| compound | symmetry | case | theory | result |
|---|---|---|---|---|
| B2 In1 O6 Sc1 | R-3 | - | PET-OMat-S (machine-learned potential) | polycrystalline shear modulus in the Voigt-Reuss-Hill approximation 72.54 GPa; Hill-averaged Young's modulus 187.7 GPa; elastic stiffness c11 303.5 GPa; elastic stiffness c12 117.2 GPa; elastic stiffness c13 97.61 GPa; elastic stiffness c33 181.6 GPa |
| Mo3 Nb4 V2 | P-3m1 | +2% biaxial strain in the (0001) plane, other dimensions held | r2SCAN+rVV10 | mean density of states in a window of roughly ±0.2 eV centred on E_F 1.072 states/eV per atom |